DFT results

Compound & Case & Theory & Remark & ²⁹Si isotropic hf coupling (A$_{xx}$ + A$_{yy}$ + A$_{zz}$)/3 [MHz] & Anisotropic HF interaction constant b for ²⁹Si (defined by A∥ = a + 2b) [MHz] \\
\hline
Si (silicon) & C$_\text{i}$–Ge$_\text{Si}$ complex, charge +1, spin 1/2, about Cs symmetry, nucleus: Si with 1 C at 1.85 Å and 3 Si at 2.34 to 2.45 Å, 1.85 Å from the atom with the most spin & HSE06 & sensitive to the k-mesh; rough, as it's sensitive to the k-mesh; the isotropic part lacks core polarization & 31.6 & 0.49 \\